Formula, Symmetry, System, Method, Remark, ΔE_sub [eV]
Nb2Pd4InGa, Pmmm, "Zn substituting for Pd, 1 in 16", SOGGA, doubtful: it includes the strain energy of another functional's geometry, 0.91
cubic Fr₂RbGaF₆, No. 225, "substitutional aluminum on the gallium site, 1 in every 4 substituted", PET-MAD-S 1.6 (machine-learned potential), -, -3.58
zinc indium selenide, -, "substitutional lithium on the zinc site in a sheet, 1 in every 4 substituted", DFT (r2SCAN), -, 0.50
monoclinic RbGeF₂Cl, No. 11, "substitutional oxygen on the chlorine site, 1 in every 6 substituted", DFT (r2SCAN), -, 0.39
hexagonal ZrNiAl, No. 189, "substitutional hafnium on the zirconium site, 1 in every 9 substituted", DFT (r2SCAN), -, 0.01
monoclinic BeZnI₄, No. 5, "substitutional selenium on the iodine site, 1 in every 24 substituted", rVV10, doubtful: it relaxed to a cell whose proportions differ from the given one's by over 8%, 1.60
monoclinic MgPbSn₂Te₄, No. 10, "substitutional antimony on the lead site, 1 in every 4 substituted", MACE-MPA-0 (machine-learned potential), -, 0.70
ScSe₂, -, "substitutional titanium on the scandium site in a sheet, 1 in every 12 substituted", hybrid DFT (HSE06), -, 1.68
NaBi2TaO6, R3, "Mo substituting for Ta, 1 in 4", r2SCAN+D3(BJ), doubtful: it includes the strain energy of another functional's geometry, 3.91
tetragonal TiVMo₆, No. 123, "substitutional tungsten on the vanadium site, 1 in every 4 substituted", hybrid DFT (HSE06), doubtful: it includes the strain energy of another functional's geometry, 0.17
hexagonal CaAg₆Ga₄, No. 187, "substitutional tin on the gallium site (9-fold site), 1 in every 12 substituted", DFT-LDA, doubtful: it includes the strain energy of another functional's geometry, 0.48
tetragonal Ga₂S₂Te, No. 109, "substitutional copper on the gallium site, 1 in every 16 substituted", DFT (PBEsol), doubtful, 2.33
AgAlO2, Pna21, "Cd substituting for Ag, 1 in 8", PET-OMAD-S (machine-learned potential), -, -0.81
orthorhombic Rb₂CdGe, No. 63, "substitutional phosphorus on the germanium site, 1 in every 8 substituted", r2SCAN+SOC, doubtful: it includes the strain energy of another functional's geometry, -0.54
K2CuNbS4, Fddd, "Pb substituting for Cu, 1 in 4", r2SCAN+rVV10, -, 1.88
cubic Rb₂LiAlH₆, No. 225, "substitutional cesium on the rubidium site, 1 in every 8 substituted", DFT (PBEsol), -, 0.11